LiAgGa₂Te₄ [I4̄, tetragonal] by HSE06 hybrid DFT => theoretical Eg (direct) 1.913 eV
K₂CdSnS₄ [I4̄, tetragonal] by r2SCAN+D3(BJ)-ATM => static dielectric constant ε0 10.7
PdNi₂Sn [P4/mmm, tetragonal] by SCAN+rVV10 => avg. Fermi velocity vF 1.694 10⁵ m/s
CaCuO2 [P4/mmm], +1.5% uniaxial strain along [110], other dimensions held by HSE06 hybrid DFT => DOS within ~0.2 eV of EF 0.142 states/eV per atom, strain energy Es 2.995 meV/atom, σ_uniaxial (tensile > 0) 5.391 GPa
SnGeSeTe [Pmc21] by optB86b-vdW => direction-averaged hole mass mh (harmonic mean) 0.284 mₑ
KBaAs [F-43m] by RPA@r2SCAN => formation energy per atom -0.92 eV atom⁻¹
ordered ZrTa₀.₅Nb₀.₅O₄F [P2, monoclinic] by DFT (PBEsol) => theoretical energy gap 3.14 eV
gamma-TaNO, ε_biax = -2.4% in the (001) plane by r2SCAN+D3(BJ) => static dielectric constant ε0 29.4